* ordered Hf0.5Ti0.5O2 (Pmn21): DFT (PBE) theoretical Eg 2.10 eV [measured: Hf0.5Ti0.5O2 (orthorhombic, Pbcn): optical gap = 3.42 eV (film, annealed, indirect allowed transition, XPS Hf:Ti 0.38:0.62, optical absorption)]